Simulation summary

Task: estimate the ωB97X-D3(BJ) result for the reactant complex of the gas-phase protolysis Sc(Me-amd)Cp2 + N2H4 → Sc(Me-amd)(NH2NH)Cp + CpH (singlet; Me-amd: N,N'-dimethylacetamidinate).
Answer: scandium–carbon distance for the bond that the reaction cleaves 2.51 angstrom, Mayer bond index of the Sc-C bond that the reaction cleaves 1.61, hydrogen–nitrogen distance for the bond that the reaction cleaves 1.01 angstrom, Mayer bond index of the H-N bond that the reaction cleaves 0.94, Sc–N distance (bond formed in the reaction) 2.42 angstrom and Mayer bond order of the new Sc–N bond made by the reaction 0.38